First-principles data

We ran r²SCAN+rVV10 on AlN(10-10), with one OH on each top Al and one H on each top N, after adsorbing 6.5 HCl per nm² (in-plane supercell area: 0.93 nm2) (remark: a rebuilt layer, which a real surface needn't reach; the starting surface has a lower form) and found that its ΔE_vac vs. the unmodified surface (referenced to the potential deep in the slab) is 0.73 eV.
When the otherwise clean (10-10) surface of wurtzite ZnO at an adsorbed hydrogen coverage of 6.0 atoms nm⁻² (in-plane supercell area: 1.34 nm2) is calculated with rev-vdW-DF2//r²SCAN+rVV10, the ΔE_vac vs. the unmodified surface (referenced to the potential deep in the slab) is -0.40 eV.
When initially bare bixbyite In2O3(111), after adsorbing 6.8 HBr per nm² (1.78 nm² cell) is calculated with RPBE//r²SCAN+rVV10 (remark: a rebuilt layer, which a real surface needn't reach), the ΔE_vac vs. the unmodified surface (referenced to the potential deep in the slab) is 1.54 eV.
We ran RPBE//r²SCAN+rVV10 on an initially bare α-Al2O3(0001) slab carrying 5.1 adsorbed HCl per nm² (in-plane supercell area: 1.37 nm2) and found that its ΔE_vac vs. the unmodified surface (referenced to the potential deep in the slab) is 2.53 eV.
We ran r²SCAN+rVV10 on initially bare Si0.5Ge0.5(100), with buckled dimers (p(2×2)), after adsorbing 6.5 HF per nm² (in-plane supercell area: 1.23 nm2) (remark: a rebuilt layer, which a real surface needn't reach; one random arrangement of the alloy; this method missed its lab check on level shifts) and found that its ΔE_vac vs. the unmodified surface (referenced to the potential deep in the slab) is 0.54 eV.
We ran rev-vdW-DF2//r²SCAN+rVV10 on α-cristobalite SiO2(101) with 4.9 single silanols per nm², after replacing 2.5 OH per nm² by Cl (1.63 nm² cell) and found that its ΔE_vac vs. the unmodified surface (referenced to the potential deep in the slab) is 0.36 eV.
When hydroxylated h-La2O3(0001) (rearranged, surface OH) after OH → F substitution at 5.0 nm⁻² (in-plane supercell area: 1.20 nm2) is calculated with r²SCAN+rVV10, the ΔE_vac vs. the unmodified surface (referenced to the potential deep in the slab) is 0.58 eV.
We ran rev-vdW-DF2//r²SCAN+rVV10 on HBr-adsorbed β-Ga2O3(010) (rearranged, initially clean, 10.2 molecules/nm²) (in-plane supercell area: 1.37 nm2) (remark: a rebuilt layer, which a real surface needn't reach) and found that its ΔE_vac vs. the unmodified surface (referenced to the potential deep in the slab) is 0.12 eV.